Formula & Space group & Method & Calculated band gap [eV] & experiment \\
\hline
AgCrP$_{2}$Se$_{6}$ & C2/c & DFT-HSE06 & 1.50 & - \\
Ca3Pd7B2 & R-3m & DFT-r2SCAN & 0.00 & - \\
SnGeS$_{4}$ & I$\bar{4}$ & r2SCAN+rVV10 & 2.48 & - \\
CuGe$_{12}$Si$_{16}$As$_{3}$ & P1 & DFT-HSE06 & 0.50 & - \\
chalcopyrite CuInS$_{2}$ & - & an optimally tuned hybrid with spin-orbit coupling & 1.41 & band gap = 1.5 eV (chalcopyrite) \\
LaMnSbO6 & P312 & r2SCANh & 4.08 & - \\
Pb$_{3}$O$_{2}$Br$_{2}$ & Pnma & DFT-HSE06 & 3.29 & - \\
Ag$_{2}$CdSiTe$_{4}$ & I$\bar{4}$2m & DFT-HSE06 & 1.10 & - \\